At the r²SCAN ΔSCF on r²SCAN+rVV10 geometries level, a surface Ir atom (bonded to 9 Ir, and to Si of the adsorbate; 0.1 Å above the adsorbate-free surface's top heavy atom; one of 2 alike) beside intact adsorbed SiF2 on bare (111)-oriented iridium surface (coverage 0.98 per nm²) (remark: its lab check passed, but had no case like this) shows an Ir 4f7/2 binding energy (referenced to the Fermi level, calibrated to one measured line) of 60.39 eV, an Ir 4f7/2 CLS relative to the substrate component of -0.41 eV, a ΔBE_initial(Ir 4f7/2) vs. substrate peak of -0.55 eV and a ΔBE_final(Ir 4f7/2) vs. substrate peak of 0.14 eV.
At the CCSD(T)//ωB97X-D3(BJ) level, the SeO + OH dissociation channel of the isolated SeO(OH) molecule (remark: not checked against measurements) shows a bond dissociation energy (BDE) at 0 K of 2.59 eV.
At the PBEsol on r²SCAN+rVV10 geometries level, SrTiO$_3$ with the perovskite structure ((110) film at 0% biaxial strain, space group R3c, pseudocubic axes a ≤ b) (remark: this method missed its lab check; its symmetry isn't settled) shows a clamped-ion permittivity ε$_∞$,a of 6.25, a bb component of the electronic dielectric tensor of 6.24 and an ε^∞_cc of 6.27.
At the PBE0-D3(BJ)/SMD//B3LYP-D4 with no outer waters and a literature proton hydration energy level, the ionization of [Zr(C$_2$H$_4$NO$_2$)(OH)$_3$(H$_2$O)] in water to its conjugate base [Zr(C$_2$H$_4$NO$_2$)(OH)$_4$]⁻ and H⁺ (ligand, in any protonation state: glycinate) (remark: the same calculation in ωB97M-V/SMD missed its lab check; the method's mean absolute error on like measurements is 4.1 log units) shows an ionisation constant pKa at 25 °C of 9.8.
According to r²SCAN+rVV10//rev-vdW-DF2, Rh(acac)(cod) adsorbed on Rh(111) precovered with 3.8 NH per nm² (1.57 nm² cell, acac: acetylacetonate, cod: 1,5-cyclooctadiene) (remark: the same calculation in rev-vdW-DF2 missed its lab check on clean surfaces; the slab's lower magnetic state isn't used) has a chemisorption or physisorption energy (negative if bound) of -2.59 eV and a ΔE$_{ads}$ relative to the clean surface (positive = weaker adsorption) of 0.78 eV.
According to scalar-relativistic r²SCAN, a pair of neutral Cu and Se atoms in vacuum (lowest electronic state found, head-on collision, by centre-of-mass energy) (remark: not checked against measurements) has a turning-point distance for a collision energy of 1 eV of 1.646 Å, a turning-point distance for a collision energy of 3 eV of 1.575 Å, a turning-point distance for a collision energy of 10 eV of 1.428 Å, a turning-point distance for a collision energy of 30 eV of 1.234 Å, a turning-point distance for a collision energy of 100 eV of 0.996 Å and a turning-point distance for a collision energy of 300 eV of 0.794 Å.
At the rev-vdW-DF2 level, the reaction SiFI2* → SiFI* + I* on Ru/Si-terminated CsCl-type RuSi(110) shows a Si-I bond length in the transition state (breaking bond) of 3.60 Å, a magnitude of the TS imaginary frequency with the slab atoms held fixed of 44 cm⁻¹, a net Bader charge on the adsorbate in the activated complex of 0.02 e and a ΔE$_{ZPE}$‡ for the forward reaction of -0.01 eV.
According to HSE06 on r²SCAN+rVV10 geometries, a monolayer of BN atop a polar In$_2$Te$_3$ monolayer isostructural with α-In$_2$Se$_3$ (√3×√3 on 1×1 cells, rotated by 30°, the polar layer strained to fit, as the polar layer's dipole switches from away from BN to toward it) (remark: not checked against measurements) has a variation of the valence band offset (VBO), taken as the edge of BN minus that of the polar layer of -1.012 eV and an average ESP shift at BN sites relative to polar-layer sites of 1.006 V.